compound; symmetry; method; direction-averaged hole mass mh (harmonic mean) [m0]
tetragonal Ag3ScF2Cl4; I4/mmm, No. 139; rSCAN; 2.117